Calculated properties

formula  system  method  remark  base-10 logarithm of the unimolecular rate constant from the adsorbed state in s⁻¹ at 250 °C
a-SiO2 in the dried state (surface concentration of free OH: 1.4/nm²) with Si sites that are strained and exposed  reaction PH2(tBu) → PH2* + tBu* (opening one of the surface's Si-O bonds; PH2(tBu) = (tert-butyl)phosphine), in-plane cell area 1.45 nm², pressure of the gas 10 Pa  transition-state theory on ωB97M-V//r2SCAN+rVV10  r2SCAN+rVV10 missed its lab check on sticking probabilities; one patch of a glass that a learned potential made; the slab has a lower form; with estimated vibrations  -6.8
amorphous HfO2 with 6.7 OH/nm²  reaction [C4H9S]* + HfI4 → I* + [C4H9S]HfI3 at a full inhibitor layer of butanethiol (bound by BuSH + OH* → C4H9S* + H2O; 3.3 per nm²), less one molecule per cell,, in-plane cell area 1.19 nm², pressure of the gas 10 Pa  transition-state theory on rev-vdW-DF2//r2SCAN+rVV10  not checked against measurements; from a constrained structure, not a true saddle; one patch of a glass that a learned potential made; with estimated vibrations  11.3
W(110) (clean surface)  reaction Mo(CO)6 → Mo(CO)5* + CO* at a full inhibitor layer of 1,2,4-triazole (bound by triazole → C2H3N3*; 2.7 per nm²), in-plane cell area 1.48 nm², pressure of the gas 10 Pa  transition-state theory on rev-vdW-DF2//r2SCAN+rVV10  not checked against measurements; an unconfirmed saddle; with estimated vibrations  13.0
a-Si3N4 slab terminated by NH2 (4.3 nm⁻²) and NH (4.3 nm⁻²)  reaction Mo(CO)6 → Mo(CO)5* + CO at a full inhibitor layer of acetylacetone (enol) (bound by Hacac + NH2* → C5H7O2* + NH3; 3.4 per nm²), in-plane cell area 1.16 nm², pressure of the gas 10 Pa  transition-state theory on optB88-vdW//r2SCAN+rVV10  not checked against measurements; from a constrained structure, not a true saddle; its edge-sharing tetrahedra may be unusually reactive; one patch of a glass that a learned potential made; the slab has a lower form; with estimated vibrations  -46.8
amorphous Al2O3 with 7.2 OH/nm²  reaction O-[C3H9Si]* + GaCl3 → O-GaCl2* + [C3H9Si]Cl at a full inhibitor layer of (dimethylamino)trimethylsilane (bound by SiMe3(NMe2) + H* → SiC3H9* + C2H7N; 2.7 per nm²), less one molecule per cell,, in-plane cell area 1.11 nm², pressure of the gas 10 Pa  transition-state theory on ωB97M-V//r2SCAN+rVV10  not checked against measurements; one patch of a glass that a learned potential made; the slab has a lower form; with estimated vibrations  -6.4
amorphous TiO2 with 4.1 OH per nm², carrying the product of O-H* + MoF6 → O-MoF5* + HF (with that O pulled off the surface in the product's settled form)  reaction MoOF5* + H2 → MoHF5(OH)*, in-plane cell area 1.46 nm², pressure of the gas 10 Pa  transition-state theory on ωB97M-V//r2SCAN+rVV10  not checked against measurements; one patch of a glass that a learned potential made; the precursor's own reaction is doubtful; the reference surface relaxed to a lower form; with estimated vibrations  -13.7
Mo(110) (clean surface)  reaction Mo(CO)6 → Mo(CO)5* + CO* at a full inhibitor layer of methanesulfonic acid (bound by MeSO3H → CH3SO3* + ½ H2; 5.9 per nm²), less one molecule per cell,, in-plane cell area 1.54 nm², pressure of the gas 10 Pa  transition-state theory on rev-vdW-DF2//r2SCAN+rVV10  not checked against measurements; an unconfirmed saddle; the reference layer relaxed to a lower form; with estimated vibrations  -0.6
bare Cu(111)  reaction MoCp2H2 → C10H11Mo* + H* (by C-H scission; MoCp2H2 = bis(cyclopentadienyl)dihydridomolybdenum), 0.88 nm² cell, gas at 10 Pa  transition-state theory on optB88-vdW//r2SCAN+rVV10  r2SCAN+rVV10 missed its lab check on sticking probabilities; with estimated vibrations  4.7
Ru(0001) (clean surface)  reaction HfCp(NMe2)3 → Hf(C5H5)(NMe2)2* + NMe2* (HfCp(NMe2)3 = (cyclopentadienyl)tris(dimethylamido)hafnium), in-plane cell area 1.01 nm², pressure of the gas 10 Pa  transition-state theory on rev-vdW-DF2//r2SCAN+rVV10  this method missed its lab check on sticking probabilities; crowded by its periodic images; with estimated vibrations  4.5